RPBE//r²SCAN+rVV10 predicts that the etch step (*CH2)(*O)2SiF + HF(g) → (*O)2SiF2 + *CH3 (HF breaking the Si-C back bond; CH2 in place of one of the site's O neighbours) on α-cristobalite SiO2(101) with 4.9 single Si-OH groups per nm² (surface area of 1.63 nm² per cell) (remark: r2SCAN+rVV10 missed its lab check on barriers) has an activation barrier relative to the adsorbed state of 2.38 eV, an ETS relative to the separated reactants of 1.97 eV and an activation barrier in the reverse direction of 1.75 eV.